Formula	Space group	Case	Functional	Remark	Result
trigonal In₂CuCl₃	P-3m1, trigonal	-	PBE	-	computed energy gap 0.0 eV
trigonal WNbC	P3m1, trigonal	-	PET-OMat-S (machine-learned potential)	-	bulk modulus K 251 GPa
hexagonal FeSn	-	-	PBE	not the ground state	magnetic moment 0.9 μB/atom
tetragonal RbZrFeAs₂	I-4m2, tetragonal	spins antiparallel between neighbouring (110) planes	PBEsol	doubtful	density of electronic states g(E) within roughly 0.4 eV on either side of the Fermi level 0.718 states/eV per atom